Calculated properties

According to r2SCAN meta-GGA, Mg2PtAg in Pmmm has a plasma frequency of 7.36 eV, a rms Fermi velocity of 10.8 ×10⁵ m/s, a resistivity times mean free path of 10.3 ×10⁻¹⁶ Ω m², a lowest plasma frequency of 6.60 eV, a highest plasma frequency of 7.83 eV and a resistivity times mean free path along best axis of 9.52 ×10⁻¹⁶ Ω m².
At the r2SCAN meta-GGA level, MoRh6Pt in P4/mmm shows a computed band gap of 0.00 eV.
According to r2SCAN+rVV10, C10H14B2CdCl4N2O4 in P-1 has a field gradient Vzz (B) of 2.99 ×10²¹ V/m², a field gradient's asymmetry (B) of 0.27, a quadrupole coupling size (B) of 2.94 MHz and a highest NQR line (B) of 1.49 MHz.
According to r2SCAN+rVV10, K3Cr2HfSe6 in C2/m has a site moments (Cr) of 3.32 μB and a site moments (Hf) of 0.06 μB.
According to r2SCAN meta-GGA, L12 Ni3Pt in Pm-3m has a mean Bader charge (Ni) of 0.23 e and a mean Bader charge (Pt) of -0.70 e.
At the r2SCAN meta-GGA level, the Mössbauer hyperfine parameters of 121Sb in Ru4InSb12 in Im-3 shows an isomer shift against InSb (Sb) of -0.67 mm/s, a quadrupole coupling (Sb) of 8.85 mm/s, a field gradient Vzz (Sb) of -20.2 ×10²¹ V/m² and a field gradient's asymmetry (Sb) of 0.46.
According to r2SCAN+rVV10 shifted to the HSE06 gap, SrCaPCl in P3m1 has a refractive index at 589 nm (across c) of 2.36 and a refractive index at 589 nm (along c) of 2.24.
According to r2SCAN meta-GGA, Ba2AuAl4Si3 in P-4m2 has a states at Fermi level with spin-orbit coupling of 0.25 per eV per atom.
At the r2SCAN+U level, KFePdO4 in P2/m shows a gap slope with pressure of -5.3 meV/GPa, a computed gap slope with log volume of 0.40 eV, a computed least direct gap slope with log volume of 0.52 eV, a log moment slope with log volume of 0.01 and a hydrostatic bulk modulus of 74.5 GPa.
According to r2SCAN+rVV10, BaSn2Te4 in I422 has a mean Bader basin volume (Ba) of 28.9 Å³, a mean Bader basin volume (Sn) of 25.9 Å³ and a mean Bader basin volume (Te) of 44.6 Å³.
At the r2SCAN+rVV10 level, CaLa2Te4 in I-42d shows a mean Bader charge (Ca) of 1.48 e, a mean Bader charge (La) of 1.71 e and a mean Bader charge (Te) of -1.23 e.
According to HSE06 hybrid DFT, CrOsO4 in Cmmm has a sizes of the largest moments within atomic spheres (Cr) of 2.43 μB and a sizes of the largest moments within atomic spheres (Os) of 0.49 μB.
At the r2SCAN+rVV10 level, Th2Ga2Te in R-3m shows a unscreened plasma energy of free electrons of 3.19 eV, a least unscreened plasma energy over polarisations of 2.15 eV, a lowest plasmon of 14.84 eV, a sunlight absorbed by an opaque piece of 49 %, a daylight through a 10 nm film of 31 % and a width of hyperbolic range of 0.00 eV.
According to r2SCAN+U+rVV10, NaLi2TiBr6 in P1 has a mean Bader basin volume (Na) of 9.2 Å³, a mean Bader basin volume (Li) of 3.9 Å³, a mean Bader basin volume (Ti) of 10.4 Å³ and a mean Bader basin volume (Br) of 36.9 Å³.
At the r2SCAN+U level, AgCuCr2O4 in P-6m2 shows a nearest neighbours (Cu–O) of 1.84 Å, a nearest neighbours (Cr–O) of 1.99 Å and a nearest neighbours (Ag–O) of 2.10 Å.
According to r2SCAN meta-GGA, Sr2PtH6 in Cmce has an electron density of states mass of 1.3 m_e, an effective density of conduction states at 300 K of 3.6e+19 per cm³, a distance to the next conduction band of 0.00 eV, a hole mass of 0.31 m_e, a hole density of states mass of 7.8 m_e and an effective density of valence states at 300 K of 5.5e+20 per cm³.
At the r2SCAN+rVV10 level, RbLiMnTe2 in I-4m2 shows a magnetic moment of 0.00 μB/atom.
According to r2SCAN+rVV10 shifted to the HSE06 gap, Fr2KI3 in P-3m1 has a refractive index at 589 nm (across c) of 1.76 and a refractive index at 589 nm (along c) of 1.78.
At the r2SCAN+rVV10 level, Ba2PtP2 in C2/m shows a mean Bader charge (Ba) of 1.29 e, a mean Bader charge (Pt) of -0.78 e and a mean Bader charge (P) of -0.90 e.
At the r2SCAN meta-GGA level, ordered Ta0.1875Nb0.8125 in Amm2 shows a unscreened plasma energy of free electrons of 7.99 eV, a lowest plasmon of 10.31 eV, a plasmonic quality −ε1/ε2 at 633 nm of 0.12, a sunlight absorbed by an opaque piece of 31 %, a daylight through a 10 nm film of 25 % and a width of hyperbolic range of 0.00 eV.
According to r2SCAN+rVV10, C8H15FN6O4S in P-1 has an electron effective mass of 5.90 m_e.
According to r2SCAN meta-GGA, Ba2AuZn2 in C2/m has a nearest neighbours (Zn–Zn) of 2.63 Å, a nearest neighbours (Au–Zn) of 2.69 Å, a nearest neighbours (Ba–Zn) of 3.34 Å and a nearest neighbours (Ba–Au) of 3.39 Å.
At the r2SCAN+U level, CuOsF6 in P-1 shows an electrons per atom (filled shells, Cu 3d) of 9.2, a band centre from the valence band top (filled shells, Cu 3d) of -4.10 eV, an electrons per atom (filled shells, Os 5d) of 5.3, a band centre from the valence band top (filled shells, Os 5d) of -4.25 eV, an electrons per atom (filled shells, F 2p) of 5.6 and a band centre from the valence band top (filled shells, F 2p) of -5.84 eV.
According to r2SCAN meta-GGA, Ca7Sn2GeN2 in Cmmm has an electrons per atom (filled shells, Ge 4p) of 4.4, a band centre from the Fermi level (filled shells, Ge 4p) of -1.28 eV, an electrons per atom (filled shells, N 2p) of 4.9 and a band centre from the Fermi level (filled shells, N 2p) of -2.33 eV.